Crystal & Case & Theory & WBI of the Sc-Cl bond & WBI of the Sc–O(hydroxide) bond & Smallest Wiberg bond order among the Sc–OH2 bonds & Highest Wiberg bond index (WBI) between Sc and a coordinated water molecule \\
\hline
[ScCl(OH)(H2O)4]⁺(aq) & six-coordinate octahedral, total spin 0 & ωB97M-V/SMD//B3LYP-D4 with no outer waters & 0.74 & 0.90 & 0.28 & 0.35 \\